DFT results

Q: What does r2SCAN + Landauer transport give for Ti at the (11-21)[1-100] symmetric tilt grain boundary in hcp Ru (substitutional at Ru site, 1.19 solute atoms/nm²) (remark: this method missed its lab check on pure metals' clean boundaries; may not be converged)?
A: The additional specific resistance due to the solute is 0.062 fΩ m², the RA product is 0.458 fΩ m², the average reflection probability R is 41.8 % and the Landauer conductance per unit area is 0.9116 ×10¹⁵ S/m².

Q: What does PBEsol + Landauer transport give for interstitial O in a bcc Mo Σ27 (1 -4 1)/(-11 -4 5) asymmetric GB with 35.4° misorientation (87 sites prescreened with a machine-learned potential, this one at rank 46 from the most stable, 0.79 solute atoms per square nanometre) (remark: the same calculation in r2SCAN missed its lab check on pure metals' clean boundaries; the solute changed the boundary's structure)?
A: The additional specific resistance due to the solute is 0.047 fΩ m², the RA product is 0.955 fΩ m², the electron reflection coefficient R (mean), (1 -4 1) side incidence is 54.9 %, the electron reflection coefficient R (mean), (-11 -4 5) side incidence is 54.3 % and the Landauer conductance per unit area is 0.5717 ×10¹⁵ S/m².

Q: What does r2SCAN + Landauer transport give for F at the Σ11 STGB (boundary plane (113), tilt axis [1-10]) in fcc Cu (substitutional at Cu site, 4.72 solute atoms/nm²) (remark: this method missed its lab check on pure metals' clean boundaries; may not be converged)?
A: The additional specific resistance due to the solute is 0.492 fΩ m², the RA product is 0.557 fΩ m², the average reflection probability R is 38.7 % and the Landauer conductance per unit area is 0.6950 ×10¹⁵ S/m².